Simulation summary

compound, space group, theory, average DOS within approximately ±0.2 eV of the Fermi level [states/eV per atom]
tetragonal AuTi2H2, I4/mmm, PBEsol, 0.834